Relaxed structures from a DFT study of interstitial C near the interface of Al2O3 on 4H-SiC(0001)

They can include metastable forms and reference structures, such as a clean host or a free molecule. Learned potentials proposed many of the starting structures, and made any amorphous part.

A periodic cell (Al50C76H4O81Si75, charge +2), relaxed in r2SCAN:
286
Lattice="11.0974 0 0 -0.4268 11.0892 0 0.2194 0.2714 24.2736" pbc="T T T"
C 8.188 0.791 0.104
C 5.625 9.626 0.115
C 10.328 3.069 0.216
C 7.314 3.734 0.206
C 4.282 4.425 0.167
C 6.485 6.643 0.21
C 3.436 7.504 0.239
C 0.438 8.193 0.184
C 8.686 8.903 0.247
C 2.598 10.467 0.23
C 0.055 0.088 0.273
C 5.177 1.506 0.302
C 2.216 2.324 0.363
C 1.292 5.215 0.358
C 9.46 5.967 0.423
Si 4.742 6.173 0.736
Si 6.5 0.26 0.763
Si 8.609 2.511 0.774
Si 5.609 3.26 0.826
Si 1.704 6.995 0.805
Si 6.904 8.389 0.752
Si 3.969 9.21 0.787
Si 0.873 9.891 0.818
Si 9 10.674 0.834
Si 0.46 1.833 0.87
Si 7.728 5.436 0.887
Si 3.492 1.061 0.956
Si 2.641 4.042 0.987
Si 10.703 4.725 1.036
Si 9.917 7.686 0.968
C 3.969 9.222 2.645
C 6.486 0.296 2.699
C 8.602 2.514 2.718
C 5.598 3.259 2.743
C 4.731 6.217 2.699
C 1.757 6.955 2.748
C 6.923 8.432 2.689
C 0.921 9.92 2.744
C 9.032 10.66 2.744
C 3.469 1.046 2.816
C 0.492 1.79 2.778
C 2.614 4.017 2.845
C 7.728 5.461 2.783
C 9.887 7.695 2.839
C 10.719 4.731 2.875
Si 2.269 8.704 3.084
Si 6.895 2.026 3.348
Si 5.211 7.938 3.302
Si 1.754 0.547 3.405
Si 9.865 1.296 3.385
Si 3.91 2.78 3.424
Si 8.99 4.224 3.421
Si 6.013 4.984 3.378
Si 3.045 5.748 3.405
Si 0.055 6.463 3.442
Si 8.16 7.189 3.39
Si 10.295 9.429 3.395
Si 7.321 10.156 3.354
Si 4.367 10.918 3.357
Si 0.906 3.499 3.453
C 2.597 8.802 4.933
C 5.206 7.923 5.241
C 1.736 0.526 5.317
C 9.852 1.294 5.296
C 6.871 2.032 5.266
C 3.885 2.756 5.314
C 0.896 3.493 5.337
C 8.974 4.226 5.314
C 5.993 4.987 5.284
C 3.014 5.733 5.322
C -0.01 6.415 5.332
C 8.146 7.189 5.292
C 10.223 9.428 5.299
C 7.286 10.156 5.268
C 4.342 10.934 5.269
C 1.657 8.514 5.722
Si 6.475 0.326 5.917
Si 3.454 1.036 5.939
Si 8.559 2.513 5.939
Si 5.596 3.261 5.926
Si 7.702 5.469 5.931
Si 4.737 6.214 5.938
Si 9.826 7.685 5.947
Si 6.904 8.429 5.922
Si 8.955 10.679 5.931
Si 0.451 1.785 5.954
Si 2.608 3.971 5.955
Si 10.669 4.681 5.961
Si 4.14 9.242 5.961
Si 1.632 6.684 6.104
Si 0.658 10.059 6.086
C 6.429 0.291 7.799
C 3.45 1.033 7.813
C 0.46 1.77 7.837
C 8.551 2.511 7.825
C 5.594 3.262 7.81
C 2.599 3.986 7.838
C 10.695 4.718 7.841
C 7.716 5.479 7.81
C 4.733 6.215 7.818
C 9.846 7.698 7.816
C 6.858 8.43 7.806
C 3.867 9.163 7.801
C 8.984 10.658 7.817
C 1.728 6.9 7.919
C 0.862 9.918 7.903
Si 5.163 1.538 8.442
Si 8.118 0.789 8.464
Si 2.176 2.261 8.473
Si 10.256 2.991 8.468
Si 7.292 3.771 8.476
Si 4.314 4.483 8.463
Si 1.301 5.165 8.531
Si 9.415 5.973 8.468
Si 6.446 6.701 8.471
Si 3.459 7.427 8.479
Si 0.434 8.159 8.509
Si 8.559 8.929 8.464
Si 5.594 9.66 8.481
Si 2.597 10.418 8.476
Si 10.673 11.158 8.508
C 5.159 1.546 10.306
C 10.251 2.98 10.342
C 9.436 5.995 10.331
C 6.446 6.701 10.349
C 8.556 8.935 10.334
C 8.099 0.778 10.35
C 2.184 2.267 10.373
C 7.3 3.793 10.385
C 4.309 4.483 10.352
C 1.307 5.183 10.407
C 3.439 7.438 10.364
C 0.46 8.153 10.378
C 5.567 9.649 10.368
C 2.595 10.411 10.365
C 10.702 11.119 10.369
Si 0.46 1.766 10.945
Si 8.53 2.501 10.927
Si 6.386 0.29 10.996
Si 3.477 1.054 10.98
Si 5.602 3.26 10.954
Si 2.613 3.987 10.985
Si 10.662 4.72 10.976
Si 4.749 6.213 10.968
Si 1.735 6.909 10.998
Si 9.833 7.714 10.994
Si 6.855 8.418 11.016
Si 3.864 9.157 10.982
Si 0.892 9.875 10.984
Si 8.968 10.652 10.95
Si 7.762 5.539 11.057
H 0.507 1.734 12.415
H 4.717 6.194 12.457
O 6.168 0.329 12.618
O 3.617 1.131 12.646
O 8.41 2.447 12.578
O 5.58 3.182 12.617
O 10.552 4.677 12.553
O 9.729 7.896 12.637
O 6.887 8.296 12.61
O 3.753 9.247 12.624
O 0.888 9.674 12.617
O 9.045 10.735 12.575
O 2.757 4.001 12.654
O 7.968 5.72 12.678
O 1.827 6.864 12.651
Al 4.25 10.817 13.503
Al 3.965 2.873 13.609
Al 8.09 7.44 13.582
Al 9.345 4.11 13.7
Al 1.997 8.48 13.711
Al 10.17 9.429 13.731
Al 9.564 1.045 13.784
Al 6.89 2.371 13.78
Al 2.556 5.429 13.957
O 10.324 2.626 14.139
O 10.511 11.132 14.402
O 7.956 1.034 14.617
O 5.13 1.926 14.645
O 7.728 3.779 14.606
O 8.683 8.926 14.63
O 2.713 10.156 14.608
O 3.93 4.394 14.742
O 2.881 7.096 14.739
O 2.068 1.746 14.838
O 0.459 8.723 14.789
Al 1.125 11.115 14.876
O 1.256 4.581 14.963
Al 0.709 2.837 15.054
O 9.753 5.244 15.069
O 5.165 10.44 15.137
O 7.607 6.832 15.251
Al 7.918 5.149 15.75
Al 6.688 11.173 15.786
Al 0.131 5.519 15.989
Al 3.837 9.617 16.078
Al 8.145 8.39 16.236
Al 4.751 1.392 16.271
Al 4.45 4.415 16.426
Al 2.856 7.174 16.5
O 10.972 2.403 16.622
Al 0.386 8.62 16.616
O 0.609 10.713 16.606
O 0.995 6.894 16.66
O 6.243 4.4 16.756
O 4.541 8.008 16.826
O 6.41 1.384 16.899
O 2.322 8.897 16.857
O 7.377 10.019 16.909
O 3.487 11.128 17.033
O 4.066 2.795 17.14
O 9.711 8.463 17.149
O 8.877 5.067 17.33
O 3.266 5.548 17.271
Al 0.244 0.967 17.567
O 0.339 4.715 17.637
Al 6.863 2.956 17.683
Al 10.038 3.579 17.74
O 7.302 7.452 17.726
Al 1.928 10.468 17.855
O 8.54 2.618 18.07
Al 5.636 7.782 18.205
O 1.857 1.131 18.375
Al 1.875 5.194 18.399
Al 8.654 6.484 18.366
O 9.676 11.22 18.543
Al 3.289 2.147 18.583
O 0.587 9.082 18.604
Al 7.127 10.317 18.686
O 5.55 9.488 18.884
Al 9.906 9.086 18.958
O 10.643 2.613 19.212
O 2.388 3.587 19.201
O 6.181 3.461 19.348
Al 9.16 1.465 19.385
O 9.834 7.251 19.425
O 2.684 10.033 19.366
O 4.608 1.204 19.47
O 5.37 6.453 19.505
O 7.376 0.819 19.558
O 8.201 9.307 19.608
Al 4.31 10.486 19.645
O 1.695 6.454 19.676
O 8.146 5.516 19.777
Al 1.792 8.421 19.806
Al 6.485 5.114 19.931
Al 1.021 2.846 20.087
Al 5.945 2.043 20.434
O 3.411 8.144 20.558
Al 9.442 6.287 20.918
O 1.528 1.379 21.026
Al 4.433 6.892 21.032
O 10.23 9.701 20.959
O 9.638 1.176 21.188
O 0.681 4.182 21.173
Al 1.509 5.815 21.409
Al 8.538 9.186 21.392
O 4.533 10.342 21.414
Al 11.172 0.275 21.467
O 1.387 9.064 21.503
O 4.439 2.569 21.594
O 3.425 5.482 21.596
O 11.027 6.833 21.74
O 8.299 7.402 21.72
O 7.215 2.34 21.79
O 6.446 5.144 21.779
O 5.737 7.881 21.839
O 7.304 10.371 21.942
O 9.254 4.687 22.021
Al 3.048 9.336 21.985
Al 3.001 1.457 22.089
Al 8.281 0.952 22.353
Al 5.789 9.608 22.424
Al 7.662 3.957 22.505
Al 6.891 6.784 22.547
Al -0.001 8.524 22.487
Al 3.952 4.072 22.592
Al 10.85 4.189 22.713
O 2.757 10.971 22.994
O 0.395 0.382 23.129
O 3.513 8.036 23.087
O 9.385 9.157 23.115
O 2.617 2.818 23.169
O 1.236 5.238 23.212
H 5.362 1.778 23.481
H 9.732 6.284 23.608

A periodic cell (Al50C76H4O81Si75, charge +2), relaxed in r2SCAN:
286
Lattice="11.0974 0 0 -0.4268 11.0892 0 0.2194 0.2714 24.2736" pbc="T T T"
C 8.149 0.799 0.107
C 0.012 0.116 0.238
C 10.299 3.085 0.214
C 7.291 3.744 0.205
C 4.262 4.435 0.169
C 6.463 6.652 0.215
C 0.41 8.203 0.167
C 5.575 9.627 0.162
C 2.562 10.479 0.235
C 5.152 1.515 0.304
C 3.41 7.513 0.261
C 8.655 8.914 0.251
C 2.192 2.334 0.36
C 1.269 5.224 0.355
C 9.437 5.977 0.418
Si 4.723 6.183 0.746
Si 6.464 0.266 0.782
Si 8.582 2.52 0.774
Si 5.589 3.268 0.828
Si 1.675 7.005 0.802
Si 6.874 8.395 0.771
Si 3.912 9.214 0.844
Si 0.821 9.922 0.767
Si 8.967 10.689 0.828
Si 0.431 1.85 0.859
Si 7.709 5.444 0.888
Si 3.469 1.07 0.956
Si 2.62 4.05 0.982
Si 10.68 4.739 1.036
Si 9.893 7.696 0.962
C 0.836 9.981 2.646
C 6.445 0.293 2.72
C 8.579 2.522 2.719
C 5.585 3.264 2.745
C 4.721 6.221 2.707
C 1.729 6.965 2.747
C 6.889 8.436 2.705
C 3.871 9.207 2.748
C 8.99 10.677 2.737
C 3.454 1.051 2.816
C 0.464 1.818 2.762
C 2.6 4.023 2.838
C 7.717 5.468 2.784
C 9.869 7.705 2.833
C 10.702 4.747 2.878
Si 2.111 8.745 3.087
Si 5.177 7.937 3.337
Si 1.725 0.581 3.366
Si 9.845 1.308 3.379
Si 6.876 2.025 3.356
Si 3.9 2.783 3.422
Si 0.892 3.516 3.447
Si 8.98 4.232 3.423
Si 6.009 4.986 3.383
Si 3.038 5.749 3.396
Si 0.046 6.476 3.449
Si 8.147 7.197 3.395
Si 10.257 9.452 3.365
Si 7.293 10.161 3.361
Si 4.327 10.906 3.4
C 1.871 8.983 4.944
C 1.742 0.593 5.279
C 9.856 1.3 5.289
C 6.877 2.02 5.273
C 3.908 2.737 5.312
C 0.906 3.511 5.331
C 9.002 4.235 5.316
C 6.028 4.974 5.289
C 3.077 5.664 5.304
C 0.079 6.461 5.347
C 8.184 7.19 5.296
C 5.239 7.905 5.266
C 10.246 9.439 5.277
C 7.295 10.153 5.274
C 4.324 10.872 5.31
C 2.584 8.292 5.718
Si 6.471 0.311 5.926
Si 3.469 1.024 5.94
Si 0.449 1.81 5.943
Si 8.57 2.518 5.935
Si 5.614 3.252 5.929
Si 7.732 5.47 5.935
Si 4.779 6.189 5.945
Si 9.875 7.697 5.943
Si 6.938 8.424 5.931
Si 8.972 10.68 5.924
Si 2.627 3.938 5.95
Si 10.701 4.717 5.959
Si 0.716 10.091 5.973
Si 1.754 6.658 6.101
Si 4.192 9.189 6.076
C 6.457 0.289 7.81
C 3.47 1.029 7.813
C 0.483 1.767 7.823
C 8.574 2.513 7.821
C 5.615 3.258 7.814
C 2.622 3.98 7.834
C 10.72 4.72 7.839
C 7.741 5.478 7.814
C 4.758 6.21 7.827
C 9.874 7.697 7.81
C 6.889 8.428 7.819
C 0.921 9.888 7.803
C 9.012 10.652 7.807
C 1.766 6.898 7.917
C 3.937 9.167 7.902
Si 5.186 1.533 8.446
Si 8.149 0.789 8.46
Si 2.197 2.257 8.469
Si 10.28 2.989 8.46
Si 7.315 3.769 8.476
Si 4.336 4.477 8.467
Si 1.324 5.164 8.528
Si 9.442 5.974 8.466
Si 6.474 6.698 8.481
Si 3.494 7.42 8.516
Si 0.469 8.157 8.476
Si 8.592 8.925 8.462
Si 5.652 9.668 8.527
Si 2.626 10.412 8.476
Si 10.719 11.132 8.463
C 8.129 0.776 10.346
C 5.182 1.54 10.31
C 10.276 2.975 10.335
C 9.463 5.992 10.329
C 8.585 8.93 10.331
C 10.737 11.105 10.332
C 2.205 2.265 10.368
C 7.323 3.789 10.385
C 4.331 4.478 10.355
C 1.332 5.182 10.403
C 6.473 6.696 10.359
C 3.47 7.43 10.392
C 0.492 8.153 10.354
C 5.608 9.652 10.404
C 2.616 10.407 10.365
Si 0.483 1.752 10.927
Si 8.557 2.497 10.922
Si 9.003 10.649 10.934
Si 6.418 0.297 11.011
Si 3.495 1.051 10.977
Si 5.623 3.256 10.956
Si 2.632 3.984 10.983
Si 10.688 4.715 10.973
Si 4.778 6.203 10.986
Si 1.757 6.907 10.998
Si 9.864 7.712 10.985
Si 6.889 8.412 11.029
Si 3.892 9.159 10.994
Si 0.916 9.868 10.975
Si 7.792 5.531 11.057
H 0.519 1.703 12.398
O 10.575 4.667 12.549
H 4.755 6.171 12.474
O 6.195 0.363 12.634
O 3.629 1.134 12.643
O 8.429 2.44 12.573
O 5.594 3.182 12.618
O 9.758 7.889 12.63
O 6.92 8.279 12.62
O 3.778 9.263 12.633
O 0.899 9.665 12.609
O 9.078 10.735 12.56
O 2.769 4.001 12.652
O 8.006 5.698 12.681
O 1.832 6.864 12.652
Al 4.263 10.836 13.512
Al 3.979 2.878 13.606
Al 8.124 7.426 13.586
Al 9.35 4.111 13.687
Al 1.999 8.481 13.715
Al 10.185 9.429 13.723
Al 9.578 1.044 13.778
Al 6.902 2.35 13.768
Al 2.559 5.428 13.958
O 10.335 2.626 14.132
O 10.522 11.13 14.399
O 7.972 1.025 14.617
O 5.127 1.913 14.641
O 7.733 3.765 14.602
O 8.704 8.915 14.626
O 2.715 10.158 14.61
O 3.935 4.393 14.742
O 2.883 7.095 14.74
O 2.072 1.744 14.847
O 0.466 8.722 14.788
Al 1.13 11.116 14.883
O 1.26 4.58 14.964
Al 0.712 2.836 15.055
O 9.755 5.243 15.06
O 5.17 10.438 15.14
O 7.615 6.826 15.249
Al 7.919 5.139 15.742
Al 6.692 11.175 15.787
Al 0.129 5.517 15.986
Al 3.837 9.616 16.077
Al 8.146 8.388 16.23
Al 4.747 1.39 16.271
Al 4.448 4.416 16.427
Al 2.852 7.175 16.501
O 10.967 2.398 16.62
Al 0.382 8.621 16.617
O 0.605 10.708 16.608
O 0.991 6.893 16.66
O 6.241 4.4 16.753
O 4.539 8.007 16.821
O 6.407 1.385 16.895
O 2.32 8.896 16.86
O 7.373 10.015 16.908
O 3.486 11.126 17.033
O 4.065 2.795 17.142
O 9.707 8.463 17.148
O 8.876 5.062 17.323
O 3.263 5.548 17.271
Al 0.239 0.964 17.568
O 0.335 4.712 17.633
Al 6.856 2.956 17.681
Al 10.033 3.575 17.735
O 7.295 7.451 17.721
Al 1.927 10.467 17.855
O 8.532 2.617 18.067
Al 5.631 7.781 18.2
O 1.855 1.129 18.369
Al 1.868 5.195 18.395
Al 8.645 6.478 18.359
O 9.671 11.217 18.545
Al 3.282 2.148 18.583
O 0.576 9.081 18.608
Al 7.111 10.315 18.684
O 5.536 9.484 18.885
Al 9.892 9.083 18.957
O 10.635 2.608 19.208
O 2.379 3.588 19.199
O 6.168 3.461 19.344
Al 9.143 1.462 19.377
O 9.817 7.25 19.421
O 2.679 10.026 19.365
O 4.595 1.202 19.474
O 5.358 6.455 19.501
O 7.357 0.817 19.55
O 8.185 9.312 19.611
O 1.685 6.454 19.673
Al 4.302 10.484 19.654
O 8.131 5.513 19.77
Al 1.78 8.423 19.809
Al 6.472 5.114 19.929
Al 1.01 2.85 20.083
Al 5.93 2.045 20.432
O 3.388 8.14 20.579
Al 9.422 6.287 20.914
O 1.517 1.378 21.012
Al 4.423 6.891 21.027
O 10.208 9.694 20.965
O 9.601 1.168 21.169
O 0.666 4.183 21.171
Al 11.145 0.281 21.441
Al 1.494 5.815 21.405
Al 8.507 9.19 21.397
O 4.513 10.341 21.423
O 1.366 9.073 21.506
O 4.424 2.576 21.591
O 3.411 5.487 21.599
O 11.009 6.832 21.731
O 8.281 7.402 21.719
O 7.195 2.342 21.789
O 6.429 5.147 21.776
O 5.718 7.88 21.844
O 9.235 4.69 22.017
Al 3.026 9.341 21.995
O 7.266 10.365 21.965
Al 2.985 1.463 22.083
Al 8.256 0.95 22.354
Al 7.644 3.959 22.503
Al -0.031 8.521 22.474
Al 5.749 9.601 22.458
Al 3.939 4.077 22.593
Al 6.874 6.785 22.552
Al 10.831 4.195 22.71
O 2.737 10.979 22.996
O 0.314 0.473 23.099
O 3.517 8.071 23.114
O 9.355 9.165 23.118
O 2.605 2.822 23.166
O 1.217 5.243 23.209
H 5.349 1.783 23.483
H 9.71 6.288 23.604

A periodic cell (Al50C76H4O81Si75, charge +3, net moment 1 μB), relaxed in r2SCAN:
286
Lattice="11.0974 0 0 -0.4268 11.0892 0 0.2194 0.2714 24.2736" pbc="T T T"
C 8.171 0.778 0.132
C 0.429 8.141 0.141
C 5.613 9.613 0.121
C 10.316 3.061 0.214
C 7.309 3.725 0.207
C 4.284 4.415 0.166
C 6.489 6.637 0.204
C 3.438 7.489 0.213
C 8.681 8.897 0.25
Si 0.844 9.889 0.246
C 2.625 10.458 0.165
C 5.16 1.491 0.315
C 2.217 2.307 0.346
C 1.289 5.189 0.319
C 0.013 0.103 0.425
C 9.457 5.972 0.424
Si 4.748 6.163 0.732
Si 6.476 0.246 0.785
Si 8.595 2.506 0.791
Si 5.603 3.248 0.834
Si 1.716 6.951 0.766
Si 6.896 8.38 0.762
Si 3.963 9.181 0.802
Si 0.462 1.862 0.879
Si 7.727 5.431 0.889
Si 8.955 10.656 0.872
Si 3.471 1.044 0.964
Si 2.64 4.026 0.976
Si 10.699 4.728 1.027
Si 9.909 7.693 0.977
C 6.459 0.285 2.715
C 8.585 2.516 2.728
C 5.588 3.249 2.743
C 4.737 6.204 2.685
C 1.753 6.851 2.654
C 6.928 8.429 2.695
C 3.975 9.185 2.66
C 3.44 1.013 2.819
C 0.477 1.772 2.781
C 2.609 3.975 2.829
C 7.727 5.465 2.779
C 9.9 7.716 2.84
C 9.033 10.662 2.77
C 10.707 4.729 2.866
Si 2.383 8.477 3.174
Si 5.226 7.919 3.323
Si 9.844 1.309 3.41
Si 6.875 2.02 3.362
Si 3.902 2.759 3.426
Si 8.983 4.232 3.427
Si 6.014 4.978 3.377
Si 3.057 5.695 3.382
Si 0.063 6.467 3.433
Si 8.164 7.194 3.398
C 1.054 9.769 3.418
Si 7.298 10.155 3.379
Si 4.332 10.886 3.388
Si 1.745 0.591 3.51
Si 0.896 3.507 3.459
Si 10.246 9.428 3.509
C 1.451 9.384 4.816
C 2.434 8.43 5.033
C 5.2 7.934 5.247
C 9.814 1.341 5.316
C 6.84 2.04 5.275
C 3.877 2.772 5.313
C 0.867 3.583 5.336
C 8.98 4.272 5.317
C 6.003 4.996 5.279
C 3.043 5.702 5.286
C 0.047 6.529 5.321
C 8.145 7.219 5.294
C 7.22 10.187 5.28
C 4.251 10.898 5.287
C 1.672 0.747 5.384
C 10.088 9.5 5.382
Si 6.387 0.329 5.918
Si 8.526 2.56 5.941
Si 5.581 3.282 5.924
Si 2.597 4.002 5.944
Si 10.678 4.798 5.95
Si 7.699 5.502 5.927
Si 4.742 6.223 5.916
Si 1.771 6.883 5.946
Si 6.871 8.45 5.921
Si 3.965 9.158 5.92
Si 3.425 1.076 5.963
Si 0.39 1.915 5.988
Si 9.82 7.737 5.962
Si 8.864 10.735 5.968
Si 0.554 10.244 6.085
C 6.397 0.326 7.804
C 3.428 1.075 7.831
C 8.527 2.558 7.832
C 5.575 3.295 7.812
C 2.583 4.028 7.828
C 10.68 4.78 7.832
C 7.701 5.516 7.811
C 4.719 6.245 7.806
C 1.734 6.988 7.813
C 9.825 7.737 7.825
C 6.84 8.464 7.808
C 3.844 9.191 7.798
C 8.944 10.712 7.843
C 0.424 1.834 7.86
C 0.846 9.96 7.861
Si 11.074 0.116 8.507
Si 8.08 0.838 8.477
Si 5.136 1.575 8.45
Si 2.151 2.312 8.479
Si 10.228 3.057 8.475
Si 7.265 3.815 8.479
Si 4.293 4.523 8.457
Si 1.293 5.252 8.473
Si 9.396 6.022 8.469
Si 6.421 6.74 8.466
Si 3.438 7.471 8.461
Si 0.431 8.207 8.461
Si 8.533 8.972 8.467
Si 5.559 9.693 8.466
Si 2.576 10.449 8.463
C 5.143 1.58 10.313
C 10.232 3.024 10.345
C 4.295 4.515 10.348
C 9.418 6.035 10.331
C 6.428 6.737 10.345
C 0.454 8.193 10.345
C 8.539 8.973 10.336
C 8.078 0.82 10.362
C 2.168 2.307 10.377
C 7.28 3.834 10.388
C 1.295 5.234 10.372
C 3.425 7.468 10.35
C 5.55 9.682 10.362
C 2.58 10.444 10.358
C 10.691 11.157 10.365
Si 0.447 1.803 10.947
Si 8.519 2.541 10.937
Si 6.374 0.317 11.005
Si 3.46 1.082 10.984
Si 5.588 3.29 10.963
Si 2.597 4.027 10.977
Si 10.658 4.759 10.973
Si 4.733 6.242 10.969
Si 1.725 6.945 10.985
Si 9.833 7.749 10.985
Si 6.846 8.45 11.022
Si 3.85 9.182 10.977
Si 0.882 9.904 10.979
Si 8.961 10.687 10.955
Si 7.751 5.573 11.064
H 0.49 1.765 12.417
H 4.705 6.226 12.457
O 6.157 0.351 12.626
O 3.605 1.152 12.65
O 8.409 2.491 12.585
O 5.571 3.203 12.623
O 2.745 4.03 12.647
O 10.54 4.706 12.551
O 1.811 6.897 12.636
O 9.731 7.923 12.627
O 6.878 8.328 12.615
O 3.739 9.269 12.621
O 0.878 9.695 12.613
O 9.047 10.764 12.578
O 7.946 5.762 12.678
Al 4.24 10.837 13.513
Al 3.96 2.881 13.609
Al 8.085 7.462 13.58
Al 9.354 4.101 13.706
Al 2.004 8.488 13.7
Al 10.18 9.439 13.727
Al 9.573 1.048 13.804
Al 6.886 2.382 13.783
Al 2.552 5.426 13.961
O 10.334 2.628 14.15
O 10.512 11.133 14.421
O 7.959 1.045 14.617
O 5.131 1.928 14.644
O 7.729 3.786 14.607
O 8.692 8.935 14.625
O 2.723 10.162 14.621
O 3.926 4.389 14.741
O 2.878 7.091 14.731
O 0.475 8.741 14.785
O 2.074 1.735 14.853
Al 1.127 11.106 14.889
O 1.256 4.57 14.97
Al 0.718 2.826 15.07
O 9.754 5.245 15.07
O 5.164 10.461 15.157
O 7.617 6.841 15.251
Al 7.924 5.154 15.742
Al 6.706 11.174 15.79
Al 0.13 5.506 15.993
Al 3.843 9.609 16.088
Al 8.162 8.389 16.23
Al 4.767 1.367 16.266
Al 4.455 4.398 16.422
Al 2.86 7.157 16.494
O 10.98 2.378 16.639
Al 0.4 8.61 16.605
O 0.624 10.705 16.626
O 0.996 6.884 16.652
O 6.246 4.393 16.757
O 4.547 7.99 16.814
O 6.423 1.377 16.908
O 2.33 8.883 16.868
O 7.408 10.02 16.906
O 4.071 2.774 17.129
O 9.73 8.463 17.139
O 3.497 11.116 17.067
O 8.872 5.031 17.327
O 3.267 5.529 17.267
Al 0.252 0.946 17.588
O 0.34 4.695 17.643
Al 6.89 2.953 17.673
O 7.32 7.443 17.722
Al 10.043 3.551 17.752
Al 1.933 10.444 17.879
O 8.557 2.583 18.093
Al 5.649 7.759 18.186
O 1.857 1.114 18.425
Al 1.885 5.157 18.396
Al 8.652 6.449 18.359
Al 3.31 2.124 18.571
O 0.599 9.061 18.62
O 9.7 11.187 18.581
Al 7.155 10.296 18.683
O 5.572 9.473 18.847
Al 9.913 9.042 18.941
O 10.649 2.573 19.238
O 2.404 3.553 19.207
O 6.206 3.434 19.341
Al 9.191 1.431 19.419
O 9.839 7.216 19.407
O 2.699 10.013 19.389
O 4.626 1.193 19.481
O 5.387 6.426 19.488
O 7.417 0.788 19.591
O 8.222 9.286 19.615
Al 4.337 10.476 19.601
O 1.702 6.417 19.67
O 8.152 5.485 19.773
Al 1.804 8.379 19.799
Al 6.492 5.085 19.925
Al 1.046 2.783 20.088
Al 5.994 2.016 20.424
O 3.422 8.095 20.531
Al 9.445 6.246 20.899
Al 4.458 6.859 21.016
O 10.254 9.621 20.987
O 1.546 1.333 21.095
O 0.69 4.127 21.16
O 9.735 1.098 21.299
Al 1.53 5.753 21.388
Al 8.534 9.157 21.395
O 4.593 10.294 21.354
O 1.412 9.053 21.519
Al 10.833 11.258 21.491
O 4.499 2.577 21.588
O 3.442 5.457 21.587
O -0.055 6.777 21.708
O 8.326 7.371 21.722
O 7.265 2.312 21.786
O 6.452 5.119 21.775
O 5.761 7.854 21.82
Al 3.109 9.307 21.916
O 9.26 4.663 22.015
O 7.317 10.346 21.956
Al 3.101 1.461 22.055
Al 8.297 0.916 22.384
Al -0.023 8.445 22.422
Al 5.801 9.579 22.427
Al 7.671 3.935 22.508
Al 6.906 6.76 22.544
Al 3.988 4.066 22.593
Al 10.852 4.16 22.697
O 2.922 10.977 22.933
O 3.55 8.042 23.064
O 9.377 9.151 23.12
O 2.656 2.784 23.157
O 1.242 5.181 23.184
O 0.26 11.076 23.232
H 5.353 1.757 23.494
H 9.727 6.293 23.609
